NbRhNi4 (F-43m), neutral Ni vacancy, 24-atom cell by r2SCAN → electronic density of states near the Fermi level (within about 0.4 eV) 1.182 states/eV per atom